## gas-phase protolysis Si(CH3)4 + CH3C(O)OH → Si(CH3)3(OC(CH3)(O)) + CH4
ωB97X-D3(BJ) results
Si-C distance (reacting bond in the first reactant): 1.88 Å
Si-C Mayer bond order (reacting bond in the first reactant): 1.12
Hirshfeld charge on the Si in the first reactant: 0.39 e
H-O distance (reacting bond in the second reactant): 0.97 Å
H-O Mayer bond order (reacting bond in the second reactant): 0.95

## reactant complex of the gas-phase reaction Al(CH3CH(CH3)O)(CH3)2 + Si(NH2)(OSiH3)3 → Al(CH3CH(CH3)O)(CH3)(NH2) + Si(CH3)(OSiH3)3, singlet; second reactant: a molecular model of an amino group on oxide; surface modeled: silicon oxynitride
ωB97X-D3(BJ) results
Si-C distance (bond that the reaction forms): 4.03 Å
Si-C Mayer bond order (bond that the reaction forms): 0.00

## protolytic elimination of CH4 from Si(CH3)3(NH2) + NH3 to form Si(CH3)2(NH2)2 in the gas phase
ωB97X-D3(BJ) results
Si-C distance (reacting bond in the first reactant): 1.88 Å
Si-C Mayer bond order (reacting bond in the first reactant): 1.11
Hirshfeld charge on the Si in the first reactant: 0.41 e
H-N distance (reacting bond in the second reactant): 1.01 Å
H-N Mayer bond order (reacting bond in the second reactant): 1.00

## the transition state of the gas-phase ligand exchange Pt(CH2CHCH2)2 + Si2H6 → PtH(CH2CHCH2) + CH2CHCH2SiH2SiH3, singlet path, step 1 of 2
ωB97X-D3(BJ) results
Si-C distance (bond that the reaction forms): 3.38 Å
Si-C Mayer bond order (bond that the reaction forms): 0.03

## gaseous SiMe3(hfac), name: (hexafluoroacetylacetonato)trimethylsilane
ωB97X-D3(BJ) results
Si-C distance (center to ligand): 1.859 Å
shortest Si-O distance (center to ligand): 1.707 Å
longest Si-O distance (center to ligand): 3.239 Å
smallest C-Si-C angle: 111 degrees
largest C-Si-C angle: 114 degrees
smallest C-Si-O angle: 75 degrees

## the third transition state in the aqueous cleavage of the Si-C bond of Si(OH)F2-CH3 (a cluster model of a low-k organosilicate) by F⁻ with NH4⁺, 3 further explicit waters, etchant at 1 mol/L, its parts already together, associative path; at this point: 2 H transfers
B3LYP-D4/C-PCM results
Si-C distance (bond to the leaving group): 1.928 Å
magnitude of the imaginary frequency: 290 cm-1

## second transition state in the aqueous cleavage of the Si-C bond of Si(OH)3-C6H5 (a cluster model of a low-k film, as made or after a plasma) by OH⁻, 3 further explicit waters, etchant at 1 mol/L, associative path; at this point: Si-C breaks and H transfer
B3LYP-D4/C-PCM results
Si-C distance (bond to the leaving group): 2.718 Å
magnitude of the imaginary frequency: 272 cm-1

## second intermediate in the aqueous cleavage of the Si-C bond of SiF3-CH2OH (a cluster model of a low-k film, as made or after a plasma) by HF2⁻, 3 further explicit waters, etchant at 1 mol/L, associative path; at this point: adduct
B3LYP-D4/C-PCM results
Si-C distance (bond to the leaving group): 1.943 Å

## transition state of the gas-phase reaction Ru(cyclo[CHCHCHCHN])(EtCp) + SiF(OSiH3)3 → Ru(cyclo[CHCHCHCHN])F + Si(OSiH3)3(cyclo[C(CH2CH3)CHCHCHCH]), singlet path; second reactant: a molecular model of a fluoride; surface modeled: silica
ωB97X-D3(BJ) results
Si-C distance (forming bond): 2.01 Å
Si-C Mayer bond order (forming bond): 0.75

## intermediate formed when Pt(CH2CHCH2)2 undergoes gas-phase ligand exchange with Si2H6 to yield PtH(CH2CHCH2) and CH2CHCH2SiH2SiH3, singlet, whose only reacting bonds are the old Pt-C and the new Pt-H
ωB97X-D3(BJ) results
Si-C distance (bond that the reaction forms): 3.18 Å
Si-C Mayer bond order (bond that the reaction forms): 0.03

## the transition state of the gas-phase protolysis Si(CH3)(N(CH3)2)(NH2)2 + NH3 → Si(N(CH3)2)(NH2)3 + CH4, singlet path
ωB97X-D3(BJ) results
Si-C distance (breaking bond): 2.39 Å
Si-C Mayer bond order (breaking bond): 0.53
H-N distance (breaking bond): 1.17 Å
H-N Mayer bond order (breaking bond): 0.56
Si-N distance (forming bond): 1.86 Å
Si-N Mayer bond order (forming bond): 0.73

## protolytic elimination of CH4 from SiH(CH3)3 + CH3SH to form SiH(CH3)2(SCH3) in the gas phase
ωB97X-D3(BJ) results
Si-C distance (reacting bond in the first reactant): 1.87 Å
Si-C Mayer bond order (reacting bond in the first reactant): 1.11
Hirshfeld charge on the Si in the first reactant: 0.36 e
H-S distance (reacting bond in the second reactant): 1.34 Å
H-S Mayer bond order (reacting bond in the second reactant): 0.98

## the transition state of the gas-phase reaction Hf(MeCp)2(CH3)2 + cyclo[CH2SiH2CH2SiH2] → Hf(CH2SiH2CH2SiH2(cyclo[CHCHCHCHC(CH3)]))(MeCp)(CH3)2, singlet path; second reactant: a molecular model of a carbosilane ring of two Si; surface modeled: a low-k organosilicate
ωB97X-D3(BJ) results
remark: another of the model's groups binds in the highest saddle, which may lie too low
Si-C distance (forming bond): 2.42 Å
Si-C Mayer bond order (forming bond): 0.40

## intermediate in the aqueous cleavage of the Si-C bond of Si(OH)3-C6H5 (a cluster model of a low-k film, as made or after a plasma) by HF, 3 further explicit waters, etchant at 1 mol/L, direct path with no adduct; at this point: with the bond whole
B3LYP-D4/C-PCM results
Si-C distance (bond to the leaving group): 2.210 Å

## transition state of the gas-phase insertion Si(CH3)3(N(CH3)2) + SiHCl → CH3N(CH3)Si(CH3)2SiHClCH3, singlet path
ωB97X-D3(BJ) results
Si-C distance (breaking bond): 2.18 Å
Si-C Mayer bond order (breaking bond): 0.55
Si-Si distance (forming bond): 2.46 Å
Si-Si Mayer bond order (forming bond): 0.65
Si-C distance (forming bond): 2.17 Å
Si-C Mayer bond order (forming bond): 0.63